Calculated properties

Task: estimate the r2SCAN+rVV10 result for Cr2Mn (P-3m1).
Answer: calculated band gap 0.00 eV

Q: What does DFT-r2SCAN give for a (010)-oriented Ag3F7Mn surface (Cm) (d_slab = 10.6 Å)?
A: The IP is 6.15 eV.

Task: estimate the DFT-HSE06 result for a neutral Sr vacancy (site 2 of 2) in Sr2Au3Ag (Cm) (24-atom cell).
Answer: electronic density of states near the Fermi level (within about 0.4 eV) 0.261 states/eV per atom

Q: What does r2SCAN+D3(BJ) give for Cd_{i}^× in CdCl6CsSc (P312) (27-atom supercell, referenced to the pure elements)?
A: The energy of formation is 1.22 eV.